First-principles data

Q: What does PBEsol give for CsHgZnSe$_2$ in No. 67?
A: The ΔH$_f$ is -0.58 eV per atom.

Task: estimate the r2SCAN result for TaAg5 in P-62m.
Answer: electronic density of states near the Fermi level (within about 0.2 eV) 0.389 states/eV per atom

Task: estimate the MS-B86bl result for Y$_3$CoZn$_2$ in No. 123.
Answer: net magnetization 0.10 μB per atom

Q: What does revTPSS give for Sr$_2$TaNO$_3$ in No. 71 (+3% biaxial strain in the (001) plane)?
A: The calculated bandgap energy is 0.68 eV.

Task: estimate the rMS-RPBEl result for Ag$_5$Au$_2$ in No. 139.
Answer: ΔH$_f$ -0.02 eV per atom

Q: What does EAM (force field) give for AuNi$_4$ in No. 71?
A: The shear modulus (VRH average) is 49.00 GPa, the Hill Young's modulus E$_H$ is 132.1 GPa, the ν$_H$ is 0.348, the isotropic aggregate V$_P$ is 4.219 km s⁻¹, the transverse acoustic velocity v$_T$ in polycrystalline form is 2.038 km s⁻¹ and the θ$_D$ from elastic constants is 296.6 K.

Q: What does PBEsol give for Ti$_3$Ni$_{13}$ in No. 187?
A: The cell parameter a is 5.002 Å, the lattice parameter c is 8.154 Å, the density is 8.522 g/cc and the average nearest-neighbour interatomic distance is 2.460 Å.

Q: What does HSE06 give for CrPt$_5$ in No. 6?
A: The calculated bandgap energy is 0.00 eV.

Task: estimate the PET-OMat-S (machine-learned potential) result for Ge$_3$Sn$_2$SeTe$_4$ in No. 8.
Answer: bulk modulus K 29 GPa

Task: estimate the DD-r²SCANH result for BeCd$_2$Te$_3$ in No. 36.
Answer: calculated bandgap energy 2.52 eV

Q: What does PBEsol give for Er6In2N in Fm-3m (on the lattice of La6In2N)?
A: The average nearest-neighbour interatomic distance is 2.669 Å and the mean distance between the Er site and its first-shell neighbors is 2.411 Å.

Task: estimate the LDA result for W$_2$Mn$_3$Co in No. 166.
Answer: electronic density of states near the Fermi level (within about 0.2 eV) 1.038 states/eV per atom